DFT results

* BaSrCaWO<sub>6</sub> (I-4, No. 82), (110) surface plane: r²SCAN (remark: from the mean of two faces 1.4 eV apart; about 1.3 eV more on a face of like energy) semilocal EA 1.80 eV, ionization potential (semilocal DFT) 5.33 eV